Formula; Symmetry; System; Functional; Calculated widest gap in the density of states around EF [eV]; Calculated highest occupied to lowest unoccupied eigenvalue gap [eV]
ordered In0.8Ga0.2P0.6Sb0.4; #119; neutral phosphorus vacancy (V_P) (next to 2 Ga and 2 In), 30-atom supercell; HSE06; 0.358; 0.000
BaSrAg2Te2F2; P4mm; -; BEEF-vdW; 1.593; 1.593